DFT results

Within r2SCAN meta-GGA, orthorhombic PdTiO4 (space group Cmmm, #65) is found to have an electric field gradient V_zz at Ti of -1.90 ×10²¹ V/m², an EFG asymmetry parameter η at the Ti site of 0.96, a size of the Ti NMR quadrupolar coupling C_Q of 11.4 MHz and a highest NQR transition frequency for Ti of 2.19 MHz.